crystal & space group & case & method & remark & result \\
\hline
WSi$_{2}$ & I4/mmm & one P atom captured by the W monovacancy, P next to 7 Si and 1 W, including the vacancy's formation, P taken from P2 gas, removed W referred to the pure element & r²SCAN+rVV10 on rescaled r²SCAN geometries & not checked against measurements; vacancy energies converge slowly with the cell's size in this crystal & energy of solution ΔE$_{sol}$ (ZPE not included) 4.31 eV; zero-point-corrected dissolution energy (zero-point term from r²SCAN) 4.34 eV \\
bare Pt(111) & - & C atom (in CH2O; bonded to 2 H and O, and to Pt of the surface) of the adsorbed product of the step OMe* → H2C=O* + H* (earlier: OMe is adsorbed alone), coverage 0.94 per nm² & r²SCAN ΔSCF on r²SCAN+rVV10 geometries & the program warned about the relaxation's electronic state; the product may have lower forms & binding energy of the C 1s photoemission line (zero at the Fermi level, calibrated using one measured line) 284.54 eV \\